Relaxed structures from a DFT study of Al on Ga's site next to Li on Zn's site in InGaZnO4 (P2/m)

They can include metastable forms and reference structures, such as a clean host or a free molecule. Learned potentials proposed many of the starting structures, and made any amorphous part.

A periodic cell (AlGa23In24LiO96Zn23, net moment 1 μB), relaxed in HSE06:
168
Lattice="-6.6269 -7.6318 8.5523 -6.6422 7.5823 -8.6074 -3.3892 -9.5682 -8.6349" pbc="T T T"
O -9.926 -1.82 -14.838
O -8.378 -2.92 -12.852
O -10.008 -0.087 -12.91
O -13.36 -5.816 -12.816
O -6.7 -5.789 -12.791
O -11.631 -2.916 -12.757
O -10.002 -5.791 -12.691
O -8.311 2.831 -12.666
In -11.678 -4.843 -11.725
In -8.362 -4.834 -11.697
In -10.013 -1.97 -11.698
In -6.687 -1.958 -11.693
In -8.336 0.896 -11.716
O -11.711 -6.757 -10.696
O -6.731 -3.87 -10.691
O -8.373 -1.02 -10.713
O -8.359 -6.734 -10.561
O -10.014 -3.874 -10.594
Zn -5.009 -6.759 -8.67
Zn -11.681 -6.739 -8.709
Zn -6.688 -3.865 -8.697
Zn -8.338 -1.007 -8.714
Ga -13.386 -9.617 -8.622
Ga -6.701 -9.601 -8.612
Ga -8.367 -6.735 -8.618
Ga -10.02 -3.876 -8.643
Ga -5.035 -1.002 -8.604
Ga -6.685 1.851 -8.604
O -10.055 -1.995 -8.456
O -13.406 -7.729 -8.41
O -6.751 -7.709 -8.398
O -8.41 -4.848 -8.435
O -6.721 3.732 -8.38
O -9.97 -7.658 -8.322
O -11.614 -4.798 -8.337
O -4.983 -4.797 -8.3
O -6.636 -1.924 -8.312
O -8.281 0.923 -8.31
O -13.327 -9.611 -6.46
O -8.392 -6.73 -6.469
O -10.039 -3.877 -6.47
O -11.684 -1.041 -6.477
O -6.771 -9.58 -6.434
O -9.951 -9.546 -6.367
O -15.047 -6.747 -6.427
O -11.595 -6.681 -6.368
O -3.405 -3.853 -6.445
O -13.243 -3.838 -6.381
O -5.054 -1.018 -6.44
O -6.704 1.819 -6.432
O -8.352 4.656 -6.402
O -4.931 -6.65 -6.301
O -6.619 -3.811 -6.346
O -8.268 -0.969 -6.338
O -9.912 1.874 -6.34
O -4.913 4.732 -6.287
Ga -14.887 -10.59 -6.231
Ga -8.351 -10.529 -6.164
Ga -9.988 -7.661 -6.165
Al -3.351 -7.523 -6.182
Ga -11.632 -4.803 -6.162
Zn -11.642 -10.556 -6.093
Zn -5.099 -10.552 -6.144
Zn -13.321 -7.665 -6.108
Zn -6.675 -7.64 -6.09
Zn -8.339 -4.797 -6.07
Ga -5.007 -4.771 -6.139
Zn -9.984 -1.949 -6.056
Ga -6.655 -1.932 -6.131
Ga -8.303 0.908 -6.126
Zn -3.343 -1.92 -6.035
Zn -4.995 0.915 -6.036
Zn -6.64 3.751 -6.045
O -8.359 -10.544 -4.22
O -9.998 -7.672 -4.223
O -11.645 -4.809 -4.218
O -5.011 -4.778 -4.196
O -13.292 -1.977 -4.225
O -6.662 -1.937 -4.188
O -8.314 0.907 -4.179
O -9.995 -13.399 -4.1
O -11.636 -10.541 -4.107
O -13.281 -7.668 -4.122
O -6.662 -7.64 -4.104
O -8.309 -4.785 -4.085
O -9.965 -1.929 -4.069
O -3.311 -1.906 -4.05
O -11.588 0.918 -4.085
O -4.966 0.936 -4.048
In -11.666 -12.457 -3.104
In -8.358 -12.446 -3.088
In -9.999 -9.58 -3.1
In -6.683 -9.568 -3.13
In -11.645 -6.718 -3.103
In -8.332 -6.707 -3.093
In -5.014 -6.7 -3.12
In -13.295 -3.863 -3.092
In -9.984 -3.85 -3.079
In -6.663 -3.842 -3.072
In -3.342 -3.827 -3.057
In -11.647 -0.995 -3.067
In -8.318 -0.991 -3.059
In -4.99 -0.98 -3.052
In -9.966 1.855 -3.054
In -1.661 -0.959 -3.032
In -6.643 1.867 -3.048
In -3.319 1.88 -3.033
O -11.688 -14.373 -2.096
O -6.696 -11.479 -2.116
O -8.349 -8.632 -2.109
O -10.005 -5.773 -2.094
O -3.37 -5.778 -2.102
O -11.656 -2.915 -2.07
O -5.016 -2.899 -2.061
O -6.669 -0.049 -2.055
O -8.379 -14.356 -1.951
O -10.002 -11.488 -1.981
O -11.654 -8.629 -1.997
O -5.013 -8.604 -1.998
O -13.304 -5.774 -1.996
O -6.659 -5.752 -1.974
O -8.313 -2.896 -1.956
O -1.68 -2.867 -1.921
O -9.977 -0.047 -1.924
O -3.322 -0.021 -1.915
Zn -6.683 -11.474 -0.122
Zn -8.328 -8.615 -0.12
Zn -9.983 -5.754 -0.105
Zn -3.34 -5.742 -0.104
Zn -11.645 -2.868 -0.088
Zn -4.987 -2.885 -0.072
Zn -6.642 -0.032 -0.068
Ga -8.39 -14.371 -0.016
Ga -10.013 -11.491 -0.038
Ga -5.025 -8.61 -0.041
Ga -6.671 -5.759 -0.029
Ga -8.323 -2.903 -0.013
Ga -1.684 -2.859 0.018
O -10.049 -9.605 0.144
O -11.7 -6.753 0.15
O -8.403 -12.477 0.16
O -5.058 -6.732 0.164
O -6.711 -3.878 0.181
O -8.369 -1.023 0.194
O -6.62 -9.534 0.261
O -8.271 -6.677 0.272
O -9.928 -3.814 0.286
O -3.279 -3.81 0.307
O -1.716 -0.997 0.304
O -4.928 -0.947 0.321
O -9.958 -15.321 0.427
O -11.612 -0.938 0.401
O -6.688 -5.777 2.139
O -8.249 -8.575 2.231
O -9.903 -5.732 2.231
O -8.333 -2.925 2.153
O -4.917 -2.848 2.27
Ga -6.637 -9.543 2.444
Ga -8.287 -6.696 2.442
Ga -9.925 -3.859 2.449
Zn -8.317 -12.391 2.507
Zn -4.984 -6.694 2.54
Zn -6.629 -3.845 2.548
Ga -3.314 -3.834 2.477
O -8.313 -6.69 4.381
In -6.636 -5.757 5.527
O -6.664 -7.65 6.507
Li -6.648 -7.646 8.381

A periodic cell (AlGa23In24LiO96Zn23, charge +1, net moment 2 μB), relaxed in HSE06:
168
Lattice="-6.6269 -7.6318 8.5523 -6.6422 7.5823 -8.6074 -3.3892 -9.5682 -8.6349" pbc="T T T"
O -10.014 -1.905 -14.921
O -13.313 -5.785 -12.865
O -10.024 -0.075 -12.86
O -6.696 -5.782 -12.794
O -8.369 -2.914 -12.828
O -10.024 -5.776 -12.702
O -11.667 -2.931 -12.657
O -8.308 2.814 -12.677
In -11.675 -4.847 -11.658
In -8.359 -4.819 -11.717
In -10 -1.971 -11.69
In -6.694 -1.966 -11.698
In -8.342 0.892 -11.668
O -11.723 -6.774 -10.698
O -6.716 -3.88 -10.684
O -8.361 -1.021 -10.691
O -8.362 -6.722 -10.573
O -10.003 -3.88 -10.573
Li -16.546 -9.547 -8.707
Zn -11.668 -6.732 -8.713
Zn -4.978 -6.736 -8.656
Zn -6.681 -3.868 -8.696
Zn -8.332 -1.02 -8.695
Ga -13.381 -9.608 -8.628
Ga -6.805 -9.536 -8.634
Ga -8.374 -6.71 -8.632
Ga -10.012 -3.869 -8.626
Ga -5.032 -1.014 -8.606
Ga -6.668 1.825 -8.603
Ga -8.319 4.605 -8.614
O -13.425 -7.685 -8.365
O -6.751 -7.676 -8.42
O -8.405 -4.841 -8.415
O -10.051 -1.995 -8.441
O -6.7 3.703 -8.392
O -9.963 -7.65 -8.329
O -11.609 -4.796 -8.33
O -4.972 -4.796 -8.288
O -6.627 -1.934 -8.299
O -8.278 0.92 -8.302
O -13.368 -9.621 -6.472
O -6.695 -9.632 -6.545
O -8.383 -6.747 -6.462
O -10.034 -3.877 -6.459
O -11.681 -1.044 -6.476
O -8.346 4.758 -6.524
O -9.946 -9.544 -6.369
O -11.586 -6.683 -6.371
O -3.412 -3.862 -6.437
O -13.239 -3.832 -6.366
O -5.053 -1.016 -6.43
O -6.698 1.837 -6.435
Ga -15.007 -10.529 -6.252
O -4.952 -6.712 -6.321
O -6.608 -3.828 -6.341
O -8.262 -0.975 -6.341
O -9.899 1.89 -6.325
O -4.935 4.768 -6.294
Ga -8.339 -10.526 -6.189
Ga -9.979 -7.665 -6.159
O -15.131 -6.824 -6.23
Ga -11.624 -4.802 -6.156
Zn -11.665 -10.55 -6.097
Zn -13.256 -7.715 -6.108
Zn -6.689 -7.67 -6.074
Al -3.446 -7.7 -6.123
Zn -8.33 -4.804 -6.071
Ga -5.005 -4.81 -6.143
Ga -6.649 -1.945 -6.135
Ga -8.291 0.904 -6.146
Zn -6.639 3.775 -6.053
Zn -5.011 -10.506 -5.984
Zn -9.98 -1.948 -6.036
Zn -3.349 -1.92 -6.038
Zn -4.991 0.92 -6.037
O -8.329 -10.506 -4.248
O -10.002 -7.674 -4.22
O -11.644 -4.816 -4.218
O -5.011 -4.803 -4.203
O -13.292 -1.965 -4.208
O -6.663 -1.946 -4.19
O -8.291 0.9 -4.199
O -10.005 -13.39 -4.127
O -11.628 -10.537 -4.11
O -13.299 -7.657 -4.135
O -6.665 -7.669 -4.095
O -8.311 -4.79 -4.084
O -9.971 -1.919 -4.051
O -11.604 0.896 -4.093
O -3.303 -1.911 -4.048
O -4.953 0.937 -4.046
In -8.348 -12.418 -3.19
In -9.939 1.853 -3.153
In -11.661 -12.454 -3.102
In -10 -9.579 -3.101
In -11.647 -6.723 -3.101
In -8.336 -6.71 -3.094
In -5.019 -6.705 -3.097
In -13.286 -3.87 -3.104
In -9.981 -3.849 -3.077
In -6.667 -3.848 -3.079
In -3.351 -3.835 -3.076
In -8.315 -0.992 -3.056
In -4.997 -0.985 -3.073
In -6.636 1.874 -3.062
In -6.687 -9.564 -3.049
In -11.647 -0.986 -3.013
In -3.317 1.896 -3.036
O -11.664 -14.379 -2.086
O -8.344 -14.332 -2.075
O -6.736 -11.506 -2.09
O -8.367 -8.629 -2.092
O -10.007 -5.774 -2.094
O -3.371 -5.758 -2.085
O -11.661 -2.924 -2.075
O -5.016 -2.902 -2.072
O -6.663 -0.043 -2.067
O -9.969 -11.504 -1.981
O -11.661 -8.634 -2.001
O -5.007 -8.598 -1.969
O -13.306 -5.779 -1.995
O -6.662 -5.756 -1.969
O -8.31 -2.894 -1.951
O -1.679 -2.87 -1.916
O -9.963 0.001 -1.933
O -3.318 -0.022 -1.908
Ga -8.322 -14.319 -0.234
Zn -6.672 -11.463 -0.104
Zn -8.334 -8.613 -0.102
Zn -9.983 -5.752 -0.107
Zn -3.35 -5.769 -0.098
Zn -11.629 -2.866 -0.091
Zn -5.005 -2.89 -0.093
Zn -6.67 -0.018 -0.084
Ga -10.002 -11.5 -0.039
Ga -5.021 -8.613 -0.016
Ga -6.677 -5.758 -0.025
Ga -8.331 -2.896 -0.008
O -11.69 -6.769 0.15
O -1.74 -1.005 0.123
O -8.377 -12.503 0.237
O -10.047 -9.619 0.151
O -5.064 -6.73 0.186
O -6.715 -3.877 0.188
O -8.369 -1.009 0.191
O -6.624 -9.531 0.266
O -8.275 -6.677 0.283
O -9.929 -3.818 0.287
O -3.3 -3.83 0.31
O -11.57 -0.951 0.331
O -4.962 -0.948 0.311
O -9.812 -15.144 0.47
O -6.693 -5.774 2.147
O -8.344 -2.911 2.137
O -8.252 -8.573 2.24
O -9.91 -5.715 2.236
O -4.915 -2.838 2.265
Ga -8.299 -6.687 2.43
Ga -9.946 -3.832 2.44
Ga -3.301 -3.806 2.438
Zn -8.326 -12.343 2.505
Ga -6.636 -9.531 2.458
Zn -4.984 -6.69 2.525
Zn -6.643 -3.837 2.518
O -8.32 -6.692 4.38
In -8.283 -8.585 5.503
In -6.649 -5.761 5.481
O -6.688 -7.627 6.566

A periodic cell (AlGa23In24LiO96Zn23, net moment 1 μB), relaxed in HSE06:
168
Lattice="-6.6269 -7.6318 8.5523 -6.6422 7.5823 -8.6074 -3.3892 -9.5682 -8.6349" pbc="T T T"
O -9.983 -1.89 -14.861
O -13.34 -5.805 -12.846
O -6.694 -5.79 -12.783
O -8.351 -2.927 -12.817
O -10.002 -5.789 -12.685
O -11.668 -2.931 -12.708
O -8.311 2.8 -12.686
In -11.678 -4.84 -11.708
In -8.356 -4.826 -11.698
In -10.011 -1.979 -11.734
In -6.699 -1.969 -11.693
In -8.348 0.892 -11.662
O -11.721 -6.763 -10.702
O -6.713 -3.883 -10.67
O -8.373 -1.028 -10.697
O -8.353 -6.729 -10.558
O -10.009 -3.877 -10.58
Zn -11.661 -6.732 -8.721
Zn -6.683 -3.872 -8.684
Zn -8.337 -1.016 -8.704
Ga -13.386 -9.615 -8.628
Ga -6.7 -9.605 -8.609
Ga -8.353 -6.738 -8.617
Zn -4.987 -6.748 -8.643
Ga -10.011 -3.876 -8.639
Ga -5.037 -1.005 -8.601
Ga -6.681 1.855 -8.598
O -13.416 -7.69 -8.371
O -6.734 -7.709 -8.408
O -8.406 -4.853 -8.417
O -10.052 -1.999 -8.432
O -6.72 3.732 -8.397
O -9.963 -7.654 -8.324
O -11.609 -4.797 -8.325
O -4.975 -4.802 -8.277
O -6.631 -1.932 -8.298
O -8.278 0.921 -8.307
O -13.368 -9.622 -6.474
O -8.389 -6.742 -6.462
O -10.034 -3.88 -6.455
O -11.685 -1.045 -6.474
O -6.754 -9.597 -6.445
O -9.962 -9.547 -6.366
O -11.592 -6.684 -6.367
O -3.412 -3.859 -6.44
O -13.242 -3.833 -6.365
O -5.052 -1.015 -6.435
O -6.697 1.832 -6.443
O -8.34 4.682 -6.424
Ga -15.009 -10.528 -6.25
O -15.137 -6.82 -6.261
O -4.95 -6.71 -6.304
O -6.608 -3.826 -6.338
O -8.262 -0.973 -6.339
O -9.904 1.88 -6.338
O -4.931 4.766 -6.286
Ga -8.347 -10.522 -6.177
Ga -9.983 -7.668 -6.159
Ga -11.627 -4.802 -6.159
Zn -11.671 -10.551 -6.089
Zn -5.024 -10.516 -6.129
Zn -13.269 -7.714 -6.113
Zn -6.693 -7.67 -6.062
Al -3.441 -7.698 -6.096
Zn -8.333 -4.804 -6.068
Ga -5.003 -4.812 -6.134
Ga -6.649 -1.942 -6.132
Ga -8.292 0.907 -6.147
Zn -9.982 -1.948 -6.047
Zn -3.347 -1.918 -6.024
Zn -4.994 0.923 -6.034
Zn -6.639 3.769 -6.041
O -8.365 -10.519 -4.226
O -10.005 -7.673 -4.218
O -3.386 -7.639 -4.231
O -11.648 -4.815 -4.218
O -5.01 -4.796 -4.195
O -13.298 -1.964 -4.209
O -6.66 -1.941 -4.189
O -8.29 0.903 -4.199
O -10.012 -13.395 -4.121
O -11.634 -10.541 -4.099
O -13.305 -7.659 -4.137
O -6.667 -7.643 -4.077
O -8.31 -4.788 -4.08
O -9.966 -1.919 -4.059
O -11.591 0.903 -4.104
O -3.302 -1.909 -4.044
O -4.962 0.94 -4.05
In -8.354 -12.423 -3.174
In -11.664 -12.461 -3.091
In -10.005 -9.581 -3.089
In -6.684 -9.569 -3.096
In -11.653 -6.721 -3.104
In -8.338 -6.708 -3.083
In -5.019 -6.7 -3.075
In -13.296 -3.867 -3.099
In -9.984 -3.848 -3.079
In -6.664 -3.843 -3.075
In -3.343 -3.829 -3.064
In -8.313 -0.989 -3.057
In -4.988 -0.978 -3.06
In -9.939 1.852 -3.14
In -11.646 -0.985 -3.031
In -1.658 -0.957 -2.987
In -6.633 1.873 -3.048
In -3.317 1.884 -3.023
O -11.66 -14.384 -2.076
O -8.349 -14.335 -2.06
O -6.727 -11.501 -2.102
O -8.36 -8.633 -2.094
O -10.012 -5.773 -2.093
O -3.372 -5.75 -2.072
O -11.658 -2.923 -2.081
O -5.02 -2.9 -2.066
O -6.666 -0.044 -2.06
O -9.98 -11.509 -1.969
O -11.667 -8.63 -1.998
O -5.009 -8.607 -1.975
O -13.307 -5.778 -1.995
O -6.665 -5.745 -1.958
O -8.312 -2.893 -1.952
O -1.682 -2.889 -1.932
O -9.96 -0.004 -1.935
O -3.336 -0.016 -1.921
Ga -8.319 -14.321 -0.219
Zn -6.667 -11.46 -0.121
Zn -8.332 -8.614 -0.105
Zn -9.987 -5.749 -0.103
Zn -3.341 -5.735 -0.082
Zn -11.643 -2.868 -0.091
Zn -4.992 -2.879 -0.081
Li -13.259 -0.087 -0.102
Zn -6.643 -0.028 -0.073
Ga -10.006 -11.5 -0.03
Ga -5.021 -8.613 -0.028
Ga -6.677 -5.754 -0.016
Ga -8.332 -2.894 -0.007
Ga -1.682 -2.855 0.02
O -10.052 -9.615 0.145
O -11.699 -6.758 0.147
O -8.373 -12.495 0.228
O -5.062 -6.729 0.18
O -6.714 -3.87 0.194
O -8.366 -1.009 0.188
O -1.728 -1.001 0.236
O -6.622 -9.532 0.267
O -8.278 -6.675 0.279
O -9.931 -3.815 0.285
O -3.286 -3.8 0.319
O -11.577 -0.954 0.333
O -4.934 -0.944 0.322
O -9.81 -15.137 0.488
O -6.696 -5.775 2.145
O -8.348 -2.912 2.145
O -8.255 -8.573 2.227
O -9.91 -5.714 2.235
O -4.92 -2.84 2.284
Ga -8.301 -6.69 2.442
Ga -3.3 -3.813 2.448
Zn -8.327 -12.351 2.499
Ga -6.64 -9.532 2.464
Zn -4.984 -6.692 2.52
Ga -9.948 -3.832 2.451
Zn -6.642 -3.834 2.523
O -8.32 -6.698 4.383
In -6.645 -5.765 5.478
O -6.657 -7.616 6.541

A periodic cell (AlGa23In24LiO96Zn23, charge -1), relaxed in HSE06:
168
Lattice="-6.6269 -7.6318 8.5523 -6.6422 7.5823 -8.6074 -3.3892 -9.5682 -8.6349" pbc="T T T"
O -9.952 -1.876 -14.842
O -10.005 -0.04 -12.87
O -13.353 -5.809 -12.823
O -6.706 -5.782 -12.8
O -8.338 -2.935 -12.822
O -10.003 -5.785 -12.693
O -11.668 -2.931 -12.726
O -8.309 2.827 -12.672
In -10.005 -1.961 -11.788
In -11.678 -4.834 -11.715
In -8.36 -4.82 -11.699
In -6.695 -1.966 -11.692
In -8.35 0.891 -11.72
O -11.706 -6.752 -10.7
O -6.714 -3.879 -10.674
O -8.378 -1.024 -10.711
O -8.362 -6.728 -10.567
O -10.011 -3.863 -10.593
Zn -5.006 -6.76 -8.68
Zn -11.682 -6.74 -8.712
Ga -10.018 -3.874 -8.656
Zn -6.684 -3.871 -8.688
Zn -8.342 -1.01 -8.727
Ga -13.38 -9.618 -8.631
Ga -6.703 -9.601 -8.611
Ga -8.365 -6.736 -8.623
Ga -5.035 -1.006 -8.599
Ga -6.688 1.855 -8.606
O -13.4 -7.724 -8.43
O -6.755 -7.708 -8.41
O -8.413 -4.85 -8.428
O -10.054 -1.997 -8.427
O -6.724 3.732 -8.393
O -9.968 -7.656 -8.325
O -11.609 -4.798 -8.332
O -4.983 -4.8 -8.287
O -6.638 -1.926 -8.301
O -8.281 0.919 -8.301
O -13.36 -9.615 -6.472
O -8.388 -6.74 -6.463
O -10.037 -3.884 -6.456
O -11.689 -1.039 -6.467
O -6.754 -9.591 -6.443
O -9.953 -9.548 -6.36
O -15.059 -6.793 -6.427
O -11.597 -6.689 -6.367
O -3.405 -3.864 -6.436
O -13.247 -3.844 -6.374
O -5.052 -1.018 -6.437
O -6.703 1.833 -6.437
O -8.347 4.687 -6.416
Ga -14.998 -10.521 -6.26
O -4.92 -6.692 -6.296
O -6.611 -3.824 -6.342
O -8.264 -0.969 -6.328
O -9.91 1.885 -6.339
O -4.931 4.767 -6.301
Ga -8.341 -10.523 -6.161
Zn -5.002 -10.491 -6.152
Ga -9.987 -7.666 -6.161
Al -3.349 -7.649 -6.206
Ga -11.632 -4.809 -6.163
Zn -11.672 -10.544 -6.097
Zn -13.33 -7.68 -6.106
Zn -6.664 -7.656 -6.083
Zn -8.335 -4.804 -6.071
Ga -4.996 -4.81 -6.141
Zn -9.986 -1.95 -6.061
Ga -6.653 -1.941 -6.135
Ga -8.301 0.912 -6.135
Zn -3.341 -1.931 -6.031
Zn -4.996 0.922 -6.045
Zn -6.642 3.775 -6.049
O -8.36 -10.539 -4.214
O -9.997 -7.673 -4.217
O -11.645 -4.817 -4.218
O -5.013 -4.781 -4.196
O -13.296 -1.972 -4.217
O -6.659 -1.941 -4.19
O -8.307 0.913 -4.189
O -9.996 -13.399 -4.101
O -11.633 -10.538 -4.108
O -13.276 -7.672 -4.116
O -6.666 -7.643 -4.092
O -8.308 -4.788 -4.083
O -9.967 -1.929 -4.071
O -11.591 0.917 -4.082
O -4.969 0.939 -4.059
O -3.307 -1.903 -4.048
In -11.668 -12.455 -3.11
In -8.356 -12.443 -3.095
In -10 -9.583 -3.096
In -6.68 -9.57 -3.109
In -11.649 -6.723 -3.099
In -8.329 -6.711 -3.087
In -5.001 -6.703 -3.118
In -13.298 -3.868 -3.097
In -9.984 -3.851 -3.085
In -6.661 -3.845 -3.072
In -3.34 -3.827 -3.061
In -8.316 -0.989 -3.071
In -4.989 -0.977 -3.057
In -9.961 1.862 -3.065
In -6.642 1.876 -3.057
In -11.646 -0.991 -3.044
In -1.66 -0.956 -3.003
In -3.323 1.886 -3.046
O -11.7 -14.366 -2.111
O -6.711 -11.487 -2.097
O -8.354 -8.634 -2.097
O -10.005 -5.775 -2.092
O -3.369 -5.754 -2.082
O -11.655 -2.928 -2.083
O -5.018 -2.895 -2.062
O -6.667 -0.043 -2.064
O -8.363 -14.342 -1.97
O -10.002 -11.492 -1.975
O -11.653 -8.634 -1.989
O -5.004 -8.606 -1.992
O -13.307 -5.779 -1.995
O -6.657 -5.752 -1.968
O -8.311 -2.895 -1.957
O -1.683 -2.877 -1.927
O -9.954 -0.036 -1.944
O -3.337 -0.011 -1.925
Zn -6.683 -11.475 -0.109
Zn -8.328 -8.618 -0.107
Zn -9.983 -5.752 -0.103
Zn -3.341 -5.736 -0.095
Zn -11.644 -2.863 -0.093
Zn -4.988 -2.88 -0.072
Zn -6.64 -0.028 -0.075
Ga -8.392 -14.368 -0.026
Ga -10.011 -11.499 -0.03
Ga -5.021 -8.612 -0.049
Ga -6.67 -5.758 -0.024
Ga -8.324 -2.898 -0.011
Ga -1.688 -2.851 0.021
O -8.397 -12.474 0.178
O -10.05 -9.611 0.154
O -11.701 -6.754 0.153
O -5.059 -6.733 0.175
O -6.711 -3.875 0.182
O -8.357 -1.018 0.19
O -1.734 -0.999 0.246
O -6.616 -9.533 0.265
O -8.272 -6.676 0.274
O -9.926 -3.815 0.284
O -3.284 -3.805 0.315
O -11.574 -0.954 0.325
O -4.934 -0.943 0.318
O -9.959 -15.265 0.362
O -6.691 -5.772 2.139
O -8.338 -2.917 2.149
O -8.251 -8.573 2.227
O -9.905 -5.717 2.232
O -4.919 -2.841 2.273
Ga -8.292 -6.69 2.449
Ga -9.947 -3.829 2.44
Zn -8.326 -12.435 2.5
Ga -6.639 -9.545 2.455
Zn -4.984 -6.69 2.544
Zn -6.634 -3.838 2.548
Ga -3.302 -3.813 2.472
O -8.311 -6.692 4.383
In -6.634 -5.756 5.547
O -6.661 -7.644 6.525
Li -6.63 -7.621 8.482
